{"compound": "IrPtNi2Al4", "space_group": "Cm", "system": "Cu substituting for Ni (next to 8 Al, 4 Ir, 1 Ni and 1 Pt), 1 in 8", "method": "r2SCAN+rVV10", "density of states within about 0.4 eV of the Fermi level [states/eV per atom]": 0.394}
{"compound": "tetragonal Zr₅Ti₄Ir₄(110) surface", "space_group": "I4/m", "system": "7.5 Å film", "method": "GGA-PBEsol", "density of states within about 0.2 eV of the Fermi level [states/eV per atom]": 1.346}
{"compound": "monoclinic Ba₂N₂At", "space_group": "C2/c", "method": "GGA-PBEsol", "density of states within about 0.2 eV of the Fermi level [states/eV per atom]": 0.459, "shear modulus (Hill average) [GPa]": 19.36, "Young's modulus (Hill average) [GPa]": 49.26, "Poisson's ratio (Hill average)": 0.272, "longitudinal speed of sound in a polycrystal [km/s]": 3.122, "transverse speed of sound in a polycrystal [km/s]": 1.747}
{"compound": "triclinic In₂Ga₅P₆As", "space_group": "P1", "system": "neutral V_Ga (site 1 of 5), 42-atom cell", "method": "GGA-PBEsol", "remark": "doubtful", "net spin moment of the cell [μB]": 0.275, "largest spin moment on one atom [μB]": 0.061}
{"compound": "monoclinic Sc₃Cu₂Ga₉", "space_group": "C2/m", "system": "Y_Sc (next to 2 Cu and 10 Ga), 1 in 6", "method": "PET-OMat-S (machine-learned potential)", "substitution energy [eV]": -0.37}
{"compound": "CsCl-type VRu", "system": "Co_V, 1 in 16", "method": "r²SCAN", "remark": "doubtful: the cells may be in different spin or electronic states, so their differences needn't come from the stated change", "lattice constant a [Å]": 2.988, "mean distance from the doped site to its 8 nearest neighbours [Å]": 2.638, "change in volume per atom [%]": 0.171}
{"compound": "rhombohedral Mn₃Cr₇FeSi₅", "space_group": "R3m", "method": "MACE-MPA-0 (machine-learned potential)", "shear modulus (Hill average) [GPa]": 65.92, "Young's modulus (Hill average) [GPa]": 173.3, "highest zone-centre vibration of the computed cell [cm⁻¹]": 366.0, "Poisson's ratio (Hill average)": 0.315, "longitudinal speed of sound in a polycrystal [km/s]": 6.040, "transverse speed of sound in a polycrystal [km/s]": 3.141}
{"compound": "CaTlTeI", "system": "S_I in a sheet, 1 in 9", "method": "r²SCAN", "net spin moment of the cell [μB]": 1, "largest spin moment on one atom [μB]": 0.438}
{"compound": "monoclinic Ba₂SrIrO₆", "space_group": "C2/m", "method": "DFT-LDA", "net magnetic moment [μB per atom]": 0.19}
{"compound": "Ta2Rh5Ni", "space_group": "Pbam", "system": "neutral Rh vacancy (site 3 of 3), 32-atom cell", "method": "vdW-DF2", "density of states within about 0.4 eV of the Fermi level [states/eV per atom]": 0.674}
{"compound": "K2NaInSb2", "space_group": "Cmce", "system": "Pb substituting for In, 1 in 4", "method": "LAK", "remark": "doubtful", "net spin moment of the cell [μB]": 1}
{"compound": "trigonal Cd₃STe₂(112̄0) surface", "space_group": "P3m1", "system": "8.9 Å film", "method": "HISS", "calculated smallest direct gap [eV]": 2.519}
{"compound": "α-AgGaO₂", "space_group": "R3̄m", "system": "Pb_Ga, 1 in 13", "method": "r²SCAN", "lattice constant a [Å]": 3.018, "lattice constant c [Å]": 18.77, "mean distance from the doped site to its 6 nearest neighbours [Å]": 2.204, "change in volume per atom [%]": 3.065}
{"compound": "hexagonal Ti₆CuTe₂(101̄0) surface", "space_group": "P6̄2m", "system": "12.2 Å film", "method": "r2SCAN+SOC", "density of states within about 0.2 eV of the Fermi level [states/eV per atom]": 1.350}
{"compound": "monoclinic AgBiW₂O₈", "space_group": "C2/m", "system": "neutral V_W (4-fold site), 24-atom cell, from the pure elements", "method": "r²SCAN", "remark": "doubtful: the cell isn't fully relaxed", "formation energy [eV]": 15.14}
{"compound": "rhombohedral LaZnSbS", "space_group": "R3̄m", "system": "Ca_La, 1 in 8", "method": "r²SCAN", "lattice constant a [Å]": 4.582, "lattice constant c [Å]": 35.65, "mean distance from the doped site to its 4 nearest neighbours [Å]": 2.765, "change in volume per atom [%]": 0.033}